DFT results

[RPBE//rev-vdW-DF2] the reaction Hf(MeCp)2N* → Hf(MeCp)2* + N* on Hf/N-terminated HfN(100) (remark: an adsorbate's ring lies on the surface, and has nearly left its metal; the barrier may be far too high, as the path may not begin at the reactant's lowest pose): forward activation barrier from the adsorbed reactant = 2.51 eV
[r²SCAN+rVV10] fluorinated (110) surface of rutile TiO2 carrying 5.2 F/nm² in terminal positions and 5.2 F/nm² in bridging positions, etch step *TiF + HF(g) → *TiF-F + H (on 1 O) (HF splitting its H-F bond), simulation cell with a 1.15 nm² cross-section parallel to the surface (remark: sensitive to the slab's thickness; the surface is metastable, as it has a lower form): r(Ti-F) at the TS, bond formed = 2.01 Å, F-H separation at the saddle point (bond broken in the reaction) = 1.12 Å, lower limit of the imaginary vibrational frequency at the transition state = 432 1/cm
[r²SCAN+rVV10] one adsorbed Fe atom on an Hf(0001) substrate (remark: this method missed its lab check on metal adatoms; the adatom is metastable, as it's lower once it enters or rearranges the surface; functionals disagree on its spin; the slab's magnetism may be an artefact): adatom binding energy relative to the free atom (negative = bound) = -3.976 eV
[rev-vdW-DF2] Ir(cod)Cp adsorbed on Ir(111) precovered with 5.6 NH per nm², 1.61 nm² cell, cod: 1,5-cyclooctadiene (remark: this method missed its lab check on clean surfaces; the layer has a lower arrangement that the search missed; the search may have missed a lower arrangement of the layer; it binds differently on the clean surface): change in adsorbate binding energy from the clean surface (positive = weakened, negative = strengthened) = 0.19 eV
[rev-vdW-DF2] CH3CH(CH3)OH* → CH3CH(CH2)OH* + H* on Mo(110) precovered with 1.7 C6H6/nm², 1.75 nm² of surface per periodic cell (remark: this method missed its lab check on clean surfaces' barriers): forward activation barrier from the adsorbed reactant = 0.95 eV
[r²SCAN] Cu occupying an interfacial Si site in the coincidence-matched Si-terminated CoSi2(111)/Ti(0001) heterostructure, interfacial solute density of one atom per 0.86 nm², 7:12 surface cells in coincidence at 10.9°, titanium layer strained by -2.2% and -2.2% (remark: this method missed its lab check; an idealized interface, with no sites tried inside the Ti; the partner has distorted; the host has moments that may be an artifact; the interface was relaxed in a higher electronic state; the conductor would break within itself first): free-surface minus interface segregation energy per solute atom (Rice-Wang, negative = embrittling), with the solute on the Ti fracture surface = 0.38 eV, change in the Griffith work of interfacial separation due to the solute (solute on the Ti fracture surface) = 0.07 J m-2
[RPBE//rev-vdW-DF2] reaction 8/3 Ni2Al3(s) + NiCp(NO)(g) → 1/3 Al2O3(s) + 19/3 NiAl(s) + AlN(s) + 15/4 C(s) + 5/4 CH4(g) (remark: this method missed its lab check, putting depositions too far uphill): ΔE_elec of reaction = -8.76 eV, ΔG at 200 °C with each gas at 1 bar = -8.62 eV, ΔG at 300 °C with each gas at 1 bar = -8.58 eV, ΔG at 400 °C with each gas at 1 bar = -8.54 eV
[RPBE//rev-vdW-DF2] the reaction SiH4* → SiH3* + H* on Si-terminated MnP-type RhSi(011) (axes b < a < c) precovered with 8.8 Cl per nm², 1.58 nm² cell (remark: not checked against measurements): reaction energy with each species adsorbed separately = -0.27 eV
[r²SCAN molecular dynamics] (100) face of silicon, 2×1 reconstructed and covered with one hydrogen per dimer atom, after 3.4 hydrogen atoms per square nanometer are swapped for bromine, recoil ejection of SiBr from the surface, individual trajectory after a 19.03 eV surface-normal kick toward the vacuum on SiBr as a whole, linked to the slab by 3 Si–Si bonds, its Si located 2.07 Å below the uppermost atom, 1.18 nm² cell at 0 K: maximum substrate atom displacement at the moment of SiBr escape = 0.96 Å
[rev-vdW-DF2] formation of NH2NH* and H* from N2H4* on the Rh(211) slab with EtCp preadsorbed at a surface density of 1.7 nm⁻², 1.78 nm² of surface per periodic cell (remark: not checked against measurements): reaction energy with each species adsorbed separately = -0.38 eV
[rev-vdW-DF2] Pd_2/m-HfO2(-111) with 2.3 terminal OH/nm² and 2.3 bridging OH/nm², most stable structure located, not reacted with the substrate (remark: the same calculation in r2SCAN+rVV10 missed its lab check): energy gain per atom on clustering of isolated adatoms (positive if clustering is favourable) = -0.17 eV, single-atom removal energy, referenced to an isolated adatom on the surface = -0.34 eV, excess energy per atom relative to the bulk metal = 1.82 eV, cluster binding energy per atom with respect to atoms in vacuum (> 0 if bound) = 2.20 eV
[r²SCAN] Pca2₁ Hf0.5Zr0.5O2 with 6.25% Sr on cation sites, compensated by vacancies on 3.12% of O sites, biaxially strained (+2%) (001) film, single Hf15Zr15Sr2O62 SQS, coherent polarization reversal, O-crossing path through Pbcm (cation planes traversed) (remark: the same calculation in r2SCAN+rVV10 missed its lab check; real films switch at far lower fields): forward-switching intrinsic E_c, from the steepest gradient of the energy–polarization path = 17.5 MV/cm, intrinsic coercive field from max. dE/dP along the path, backward switching = 17.7 MV/cm
[HSE] W on Ga's site with added H near the interface of amorphous SiO2 on β-Ga2O3(-201), β-Ga2O3, 2.6 Å from interface 1 (remark: one site in one model; not checked against measurements): charge transition level (CTL) +4/+3 with the β-Ga2O3 VBM set to zero = 1.43 eV, charge transition level (CTL) +3/+2 with the β-Ga2O3 VBM set to zero = 2.62 eV
[HISS] zinc-blende AlAs (F-43m), vacancy of As, net spin 0 μB at charge +1 and 1 μB at charge 0 (remark: one charge is never the lowest (negative U); such values missed their lab check): photoluminescence linewidth at 0 K for recombination of a valence-band hole with the defect in charge state 0 = 0.25 eV
[r²SCAN] am-In2O3, 10 non-hydroxyl O atoms (those within 4 Å of the defect) at interstitial H (charge -1; as a hydroxyl; nearest metals In at 2.5 Å, In at 2.6 Å, In at 2.8 Å, In at 2.8 Å and In at 3.0 Å) (remark: not checked against measurements; a learned potential made the glass; it may ionize in a larger cell; metals trap two of the electrons, and in HSE06 such forms are almost never as stable as charge +1; includes a lasting rearrangement of the glass; without the cell's charged background, about 0.2 eV higher per unit of positive charge): mean O 1s binding energy shift in the initial-state approximation, relative to the same atoms without the defect = 0.03 eV
[LAK on r²SCAN geometries] amorphous 2:1:3 indium-gallium-zinc oxide, O atom (bonded to 1 In, 1 Ga and 2 Zn; 3.15 Å from the defect) at an O vacancy holding one H (charge -1; as H on metal; the missing O was bonded to 3 In and 1 Zn; nearest metals In at 2.0 Å, Zn at 2.4 Å, In at 2.4 Å, In at 2.5 Å and Zn at 2.9 Å) (remark: such values missed their lab check; a learned potential made the glass; metals trap two of the electrons, and in HSE06 such forms are almost never as stable as charge +1; includes a lasting rearrangement of the glass): ¹⁷O quadrupolar coupling constant C_Q = 2.44 MHz